Task: estimate the r2SCAN+rVV10 result for the etch step (*O)SiF3 + ClF3(g) → *OClF2 + SiF4(g) (ClF3 breaking the last Si-O back bond; once the site has reacted with 2 HF) on hydroxylated (101) face of α-cristobalite (SiO2) bearing 4.9 Q³ silanols per nm² (in-plane cell area of 1.63 nm²) (remark: not checked against measurements).
Answer: adsorption energy E_ads before reaction (negative = exothermic) -0.57 eV, relative energy of the separated products (separated reactants = 0) -0.13 eV, ΔE_rxn (separated reactants → separated products, best site found) -0.57 eV and ΔE (separated reactants → adsorbed products) -0.45 eV

Task: estimate the r2SCAN on HSE06 geometries result for the niobium–vacancy complex (NbHf–VO) in monoclinic hafnium oxide (charge -1, spin 1, on the O site with 4 Hf at a mean 2.20 Å, about C1 symmetry, nucleus: Nb with 6 O at 2.12 to 2.26 Å, part of the defect and with the most spin) (remark: transition-metal guests' couplings missed their lab check; the orbital term is left out, and may be large; in a test radical the isotropic part was over 25% off the all-electron value).
Answer: anisotropic hyperfine constant b of ⁹³Nb (A∥ = a + 2b) 21.6 MHz